Formula, Space group, System, Functional, Remark, Result
"In-Ga-Zn oxide (amorphous, 1:3:2 metal atomic ratio)", -, "O atom (bonded to 2 Ga and 1 Zn; 3.19 Å from the defect) at an O vacancy (charge 0; the missing O was bonded to 1 In and 2 Ga; nearest metals Ga at 1.8 Å, In at 1.8 Å, Ga at 2.8 Å, Ga at 3.3 Å and Zn at 3.3 Å)", DFT-r2SCAN, not checked against measurements; a learned potential made the glass; with the core hole its sign may differ, initial-state contribution to the O 1s binding energy shift from the average over O atoms in the defect-free film 0.00 eV; initial-state ΔBE(O 1s) vs. the same atom without the defect -0.36 eV
the reaction CH2OH* → CH2* + OH* on Mo/Si-terminated tetragonal MoSi2(110), -, -, optB88-vdW//rev-vdW-DF2, not checked against measurements, "reaction energy relative to isolated adsorbed species, without coadsorbate interactions -1.22 eV"
monoclinic hafnium dioxide, -, "Lu replacing Hf paired with Si replacing Hf, charge 0, spin 1/2, about C1 symmetry, nucleus: Lu with 7 O at 2.13 to 2.85 Å, part of the defect, 4.64 Å from the atom with the most spin", DFT-HSE06, "a lower, rearranged state exists; the isotropic part lacks core polarization", isotropic ¹⁷⁵Lu hyperfine coupling a 7.49 MHz; anisotropic ¹⁷⁵Lu hyperfine constant b (A∥ = a + 2b) 2.91 MHz
"aqueous conversion of [Ge(C3H2O4)2(OH)(H2O)]⁻ (octahedral, singlet, ligand bound by 4 carboxyl O) to [Ge(C3H2O4)(C3H3O4)(OH)2]⁻ (trigonal bipyramidal, singlet, ligand bound by 3 carboxyl O, protonated at carboxyl O)", -, "balanced by liquid water; ligand, in any protonation state: malonate", r2SCAN-D4/SMD//B3LYP-D4 with no outer waters, not checked against measurements, standard Gibbs energy change at 25 °C 3.5 kJ/mol
the reaction RhF6* → RhF5* + F* on Si-terminated MnP-type RhSi(011) (axes b < a < c) precovered with 12.6 Si per nm², -, 1.58 nm² cell, optB88-vdW//rev-vdW-DF2, "the same calculation in rev-vdW-DF2 missed its lab check on clean surfaces' barriers; the surface itself rearranges; the layer rearranges into a higher form than its reference, and a lower one may exist; the search may have missed a lower arrangement of the layer; no saddle was found on the path; further bonds break past the saddle", "barrier along the proposed path, relative to the gas-phase reactant -8.14 eV"
"In-Ga-Zn oxide (amorphous, 3:1:2 metal atomic ratio)", -, "O atom (neighbours Ga at 1.85 Å (which has 4 O), Zn at 1.92 Å (3 O), In at 2.05 Å (5 O), Zn at 2.49 Å (6 O); 2.87 Å from the defect) at an O vacancy holding one H (charge +1; as H on metal; the missing O was bonded to 1 In and 2 Zn; nearest metals Zn at 1.9 Å, Zn at 2.0 Å, In at 2.1 Å, In at 3.3 Å and Ga at 3.4 Å)", DFT-r2SCAN, "not checked against measurements; a learned potential made the glass; without the cell's charged background, about 0.2 eV higher per unit of positive charge; with the core hole its sign may differ", initial-state contribution to the O 1s binding energy shift from the average over O atoms in the defect-free film 0.44 eV; initial-state ΔBE(O 1s) vs. the same atom without the defect 0.30 eV
chlorine-passivated Si0.5Ge0.5(100)-2×1 surface (one Cl on each dimer atom), -, "surface Ge atom (bonded to H and 3 Si; 2.0 Å below the adsorbate-free surface's top heavy atom) beside reacted trisilylamine (split into ClH8NSi3 (with Cl from the slab, with no bond to the surface) and H (on Ge)), coverage 0.82 × 10¹⁴ cm⁻²", HSE06 ΔSCF on r2SCAN+rVV10 geometries, "its lab check passed, but had no case like this; one random arrangement of the alloy; a 3p hole stands in for the 3d one; other products may be lower", "E_B(Ge 3d5/2) (adsorbate-free surface E_vac = 0, calibrated to one experimental line) 35.23 eV; Ge 3d5/2 binding energy shift relative to the substrate peak 0.11 eV"
amorphous In-Zn oxide (In:Zn = 5:1), -, "In atom (bonded to 4 O; 3.63 Å from the defect) at an O vacancy (charge 0; the missing O was bonded to 3 In; nearest metals In at 1.8 Å, In at 1.9 Å, In at 2.2 Å, Zn at 3.4 Å and Zn at 3.5 Å)", HSE06 on r2SCAN geometries, "such values missed their lab check, which had only other elements; a learned potential made the glass; it may ionize in a larger cell; includes a lasting rearrangement of the glass", C_Q(¹¹⁵In) 284 MHz
beta-silicon nitride, -, "O replacing N paired with a N vacancy, at N sites with 3 Si neighbors (average 1.73 Å) and 3 Si neighbors (average 1.74 Å), spin moment 1 μB in the -1 charge state and 0 μB in the -2 charge state", DD-r2SCAN, "from an extrapolated curve; such barriers missed their lab check, and real ones can be far lower", "classical activation energy for electron capture at charge -1, from the CC diagram 0.63 eV"
thermal ALD of Mo on Mo(111) using CpMo(CO)2(η3-C3H5) followed by H2, -, "doses: 10 Pa for 2 s then 100 Pa for 10 s, with 5 s purges", a mean-field microkinetic model on rev-vdW-DF2 (worse than guessing on published processes), "this model missed its lab check; the precursor already loosens a ligand as it lands; the model has no sink for the precursor's carbon, so any that stays limits growth; no growth of Mo, with solid MoC favoured; that may be false, as this functional puts deposition too far uphill", net Mo gain per ALD cycle at a substrate temperature of 200 °C 0.00 atoms/nm²; net Mo gain per ALD cycle at a substrate temperature of 300 °C 0.00 atoms/nm²; net Mo gain per ALD cycle at a substrate temperature of 400 °C 0.00 atoms/nm²
gaseous Zr(NMe2)3(O2CH), -, name: tris(dimethylamido)(formato)zirconium, r2SCAN-D4//ωB97X-D3(BJ), not checked against measurements; the ion is at best metastable, AEA -0.14 eV; vertical detachment energy (VDE) of the anion 0.28 eV
Zn atom inserted into amorphous Ta4N, -, "initially placed in the largest voids and relaxed, averaged over sites", RPBE on r2SCAN geometries, not checked against measurements; a learned potential made the glass, solution energy with respect to elemental bulk Zn -0.02 eV
bare α-Al2O3(0001), -, "band of the Hf-O stretch of O bonded to Al and Hf (mixed with the antisymmetric Al-O stretch of O bonded to three Al and Hf; Al-O stretch of O bonded to three Al and Hf; one mode per cell) at the reacting site after the step HfCl3* → HfCl2* + Cl* (earlier: HfCl4 dissociates at its bond to Cl), 1.4 nm² cell", rev-vdW-DF2, "other bonds also changed, which the equation doesn't show; the product may have lower forms", mean bond distance of the stretching bonds 1.927 Å
Si–O bond scission via acidic hydrolysis with H3O⁺(aq) in the SiF3–OB(OH)2 cluster model of borosilicate glass, -, "explicit solvation by 3 further H2O, 1 mol dm⁻³ etchant, by an associative mechanism", r2SCAN-D4/SMD//B3LYP-D4, "this method missed its lab check; probably too high, as the hydronium must stay beside the bond", TS4 Gibbs energy ΔG referenced to the separate reactants at 25 °C (Si–O bond rupture) 54.5 kJ/mol
gaseous SiH(OSiH3), -, name: hydrido(siloxo)silicon, binary-encounter-Bethe (BEB) theory on G0W0 levels//ωB97X-D3(BJ), not checked against measurements, total electron impact ionisation cross-section at 70 eV 9.65 Å²; total electron impact ionisation cross-section at 100 eV 9.16 Å²; total electron impact ionisation cross-section at 200 eV 7.02 Å²; total electron impact ionisation cross-section at 500 eV 4.01 Å²; total electron impact ionisation cross-section at 1000 eV 2.40 Å²
ordered Ga0.75Al0.25P, P-43m, "Sb replacing Al, alloy with an ordered atomic arrangement", DD-RSH-CAM, -, zero-phonon energy for hole capture at a centre of charge +1 1.33 eV; Franck–Condon shift for hole capture at charge +1 0.26 eV; mean phonon energy ħω for hole capture at q = +1 38 meV; lower-bound estimate of the Huang–Rhys parameter S for hole trapping in charge state +1 7.0; classical barrier ΔE_b for non-radiative hole capture in the +1 charge state 1.08 eV; emission maximum assuming radiative hole capture by a center of charge +1 1.07 eV
"vacant As site close to the coherent, pseudomorphic In0.5Ga0.5P/GaAs(001) interface", -, "4.9 Å into the GaAs from interface 1, site bonded to 4 Ga", DFT-r2SCAN, one site in one model; a metastable level in HSE06; the same calculation in HSE06 missed its lab check, (+1/0) charge transition level above the VBM of GaAs 0.48 eV; (0/-1) charge transition level above the VBM of GaAs 0.45 eV
"In-Ga-Zn oxide (amorphous, 2:3:1 metal atomic ratio)", -, "O atom (neighbours Ga at 1.92 Å (which has 4 O), Ga at 1.99 Å (5 O), In at 2.29 Å (5 O), In at 2.49 Å (5 O); 2.53 Å from the defect) at an O vacancy (charge +2; the missing O was bonded to 2 In and 2 Ga; nearest metals Ga at 2.1 Å, In at 2.3 Å, Ga at 2.4 Å, In at 2.7 Å and Ga at 3.3 Å)", DFT-r2SCAN, such values missed their lab check; a learned potential made the glass, ¹⁷O quadrupolar coupling constant C_Q -2.56 MHz; η (EFG) 0.44
V_O near the GeO2/Ge(110) interface, -, "in a-GeO2 0.6 Å from interface 1, at a site bound to 2 Ge, Fermi energy at the Ge valence-band edge, against the isolated O2 molecule", HISS, one site in one model; not checked against measurements, formation energy of the +2 charge state 4.09 eV; formation energy of the +1 charge state 3.63 eV; formation energy of the 0 charge state 2.93 eV
NH2NH on PF3-precovered Ru(0001) (2.9 PF3/nm²), -, slab area 1.02 × 10⁻¹⁴ cm² per cell, optB88-vdW//rev-vdW-DF2, the same calculation in rev-vdW-DF2 missed its lab check on clean surfaces, formation energy relative to NH3(g) and H2(g) -0.12 eV; shift in adsorption energy vs. the clean surface (positive if weaker) -0.20 eV
PtAl2, Fm-3m, "I migration by the interstitial mechanism, at rest I takes a site of Pt and pushes that atom out", PBEsol + harmonic transition-state theory on rescaled r2SCAN geometries and vibrations, "not checked against measurements; the lowest interstitial has a host atom off its site, which may take a high barrier to reach; in the undisturbed crystal it would dissolve less, bind to vacancies much more strongly and perhaps move faster", log₁₀[D(100 °C)/(m² s⁻¹)] -39.2; log₁₀[D(400 °C)/(m² s⁻¹)] -24.5; log₁₀[D(800 °C)/(m² s⁻¹)] -17.8; Arrhenius activation energy E_a of diffusion at 400 °C 2.43 eV; base-10 logarithm of the Arrhenius prefactor for diffusion in m²/s at 400 °C -6.3
"In-Ga-Zn oxide (amorphous, 3:2:1 metal atomic ratio)", -, "Ga atom (bonded to 4 O; 3.69 Å from the defect) at interstitial H (charge -1; as a hydroxyl; nearest metals In at 2.6 Å, Zn at 2.6 Å, In at 2.7 Å, Ga at 2.8 Å and Ga at 3.0 Å)", HSE06 on r2SCAN geometries, "such values missed their lab check; a learned potential made the glass; it may ionize in a larger cell; metals trap two of the electrons, and in HSE06 such forms are almost never as stable as charge +1", nuclear quadrupole coupling constant C_Q of ⁷¹Ga 16.4 MHz
pristine (111) facet of Rh, -, "ordered monolayer of the alkyne C8H6 (R-C≡CH → RCC* + ½ H2, R = phenyl), 2-molecule cell, 4.6 molecules/nm²", optB88-vdW on rev-vdW-DF2 geometries, this kind of calculation missed its lab check; such changes were mostly too negative; noisy by about 0.05 eV, change in work function after coating (Δφ) -1.58 eV
Cl adatom on Si-terminated PtSi(011) (b < a < c setting) with 4.4 PF3 nm⁻² preadsorbed, -, slab area 1.58 × 10⁻¹⁴ cm² per cell, r2SCAN+rVV10//rev-vdW-DF2, the same calculation in rev-vdW-DF2 missed its lab check on clean surfaces; the layer has a lower arrangement that the search missed; the search may have missed a lower arrangement of the layer, "adsorption energy, with more negative values meaning stronger binding -4.01 eV"